First-principles data

Crystal & Case & Functional & Remark & Result \\
\hline
low-density a-InGaZnO$_4$ model with ρ = 5.53 g·cm⁻³ & Zn atom (bonded to 6 O at 1.87 to 2.37 Å), defect-free, melt-quenched sample 5 & LAK on r2SCAN geometries & such values missed their lab check; a learned potential made the glass & quadrupole coupling C_Q of ⁶⁷Zn -38.1 MHz \\
amorphous ternary oxide containing gallium and zinc in a mole ratio of 1 to 5 & Zn atom (bonded to 4 O at 1.96 to 2.00 Å), defect-free, melt-quenched sample 1 & LAK on r2SCAN geometries & such values missed their lab check; a learned potential made the glass & quadrupole coupling C_Q of ⁶⁷Zn 16.0 MHz \\
a-In–Ga–Zn–O with cation ratio In:Ga:Zn = 1:1:4 & Zn atom (bonded to 3 O; to 4 O without the defect; 2.36 Å from the defect) at an O vacancy holding one H (charge +1; as H on metal; the missing O was bonded to 4 Zn; nearest metals Zn at 1.9 Å, Zn at 2.1 Å, Zn at 2.4 Å, Zn at 2.8 Å and Zn at 2.9 Å) & HSE06 on r2SCAN geometries & such values missed their lab check; a learned potential made the glass & quadrupole coupling C_Q of ⁶⁷Zn 42.9 MHz \\
a-In–Ga–Zn–O with cation ratio In:Ga:Zn = 1:3:2 & Zn atom (bonded to 4 O at 1.95 to 2.07 Å), defect-free, melt-quenched sample 2 & r²SCAN & such values missed their lab check; a learned potential made the glass & quadrupole coupling C_Q of ⁶⁷Zn 17.0 MHz; field-gradient asymmetry η 0.36 \\